Computed values

When the gas-phase dissociative ionization e⁻ + Me2O → OCH3⁺ (rearranged) + CH3 + 2 e⁻ (parent molecule: dimethyl ether) is calculated with ωB97M-V//ωB97X-D3(BJ), the thermochemical threshold at 0 K is 10.66 eV.
When the gas-phase electron-impact dissociative ionization e + CoHCl → CoH⁺ + Cl + 2e is calculated with B2GP-PLYP-D3(BJ)//ωB97X-D3(BJ) (remark: not checked against measurements), the thermochemical threshold at 0 K is 11.96 eV.
We ran r2SCAN-D4//ωB97X-D3(BJ) on electron-impact polar dissociation of Li(OAc) gas to OAc⁻ + Li⁺ (remark: not checked against measurements) and found that its thermochemical threshold at 0 K is 7.30 eV.
We ran r2SCAN-D4//ωB97X-D3(BJ) on the gas-phase dissociative ionization e⁻ + Mo(NtBu)(NMe2)2 → Mo(NMe2)2⁺ + NtBu + 2 e⁻ (remark: not checked against measurements; a ground state's spin is unsure) and found that its thermochemical threshold at 0 K is 10.13 eV.
We ran B2GP-PLYP-D3(BJ)//ωB97X-D3(BJ) on the reaction Fe(CO)4(g) + e⁻ → Fe(CO)3(g) + CO⁺(g) + 2e⁻ (remark: not checked against measurements; a ground state's spin is unsure; spin-contaminated) and found that its thermochemical threshold at 0 K is 15.68 eV.
When OH⁻ formation from ZrCl(OH)2 by gas-phase DEA with loss of neutral ZrCl(OH) is calculated with r2SCAN-D4//ωB97X-D3(BJ) (remark: not checked against measurements; a ground state's spin is unsure), the thermochemical threshold at 0 K is 3.96 eV.
We ran CCSD(T)//ωB97X-D3(BJ) on the gas-phase dissociative ionization e⁻ + AsHMe → AsMe⁺ + H + 2 e⁻ (remark: not checked against measurements) and found that its thermochemical threshold at 0 K is 11.48 eV.
We ran r2SCAN-D4//ωB97X-D3(BJ) on the gas-phase dissociative ionization e⁻ + Ni(CO)3(NMe3) → Ni(CO)2(NMe3)⁺ + CO + 2 e⁻ (remark: not checked against measurements; the double hybrid and the other functionals disagree) and found that its thermochemical threshold at 0 K is 8.45 eV.
We ran CCSD(T)//ωB97X-D3(BJ) on the gas-phase dissociative ionization e⁻ + BH3(py) → BH2(py) + H⁺ + 2 e⁻ (py: pyridine) (remark: not checked against measurements) and found that its thermochemical threshold at 0 K is 16.63 eV.
When the gas-phase dissociative electron attachment e⁻ + NHSiMe3 → (CH3)2SiNH + CH3⁻ (parent molecule: trimethylsilylaminyl radical) is calculated with ωB97M-V//ωB97X-D3(BJ) (remark: not checked against measurements), the thermochemical threshold at 0 K is 1.76 eV.
We ran r2SCAN-D4//ωB97X-D3(BJ) on the gas-phase dissociative ionization e⁻ + BMe(NH3) → B(NH3)⁺ + CH3 + 2 e⁻ (remark: not checked against measurements) and found that its thermochemical threshold at 0 K is 9.66 eV.
When the gas-phase dissociative ionization e⁻ + 1,3-C4F6 → CF2CFCFCF⁺ (rearranged) + F + 2 e⁻ (parent molecule: hexafluoro-1,3-butadiene) is calculated with r2SCAN-D4//ωB97X-D3(BJ), the thermochemical threshold at 0 K is 12.51 eV.
We ran ωB97M-V//ωB97X-D3(BJ) on electron-impact ion-pair formation from gas-phase WH2Cl4 giving WHCl4⁺ and H⁻ (remark: not checked against measurements) and found that its thermochemical threshold at 0 K is 9.43 eV.
When the gas-phase electron-impact dissociative ionization e + Mo(C6H6)(CO)3 → Mo(C6H6)(CO)2⁺ + CO + 2e is calculated with B2GP-PLYP-D3(BJ)//ωB97X-D3(BJ) (remark: not checked against measurements), the thermochemical threshold at 0 K is 9.40 eV.
When the gas-phase ion-pair formation e⁻ + AlH(NEt2) → AlH⁻ + NEt2⁺ (rearranged) + e⁻ is calculated with CCSD(T)//ωB97X-D3(BJ) (remark: not checked against measurements), the thermochemical threshold at 0 K is 7.36 eV.
When the gas-phase reaction e + YH → H⁺ + Y + 2e is calculated with B2GP-PLYP-D3(BJ)//ωB97X-D3(BJ) (remark: not checked against measurements; an atom's spin-orbit lowering may be too small), the thermochemical threshold at 0 K is 16.32 eV.